DFT results

formula  space group  functional  remark  bulk modulus B_0 [GPa]
Ag3 Ge2 In2  No. 12  PET-OMat-S (machine-learned potential)  doubtful  53
Hg3 P2  No. 206  MACE-MPA-0 (machine-learned potential)  -  35
WMoN2  Pmc21  DFT (PBEsol)  -  380
Al1 Ru1 Ti2  No. 123  PET-OMat-S (machine-learned potential)  -  145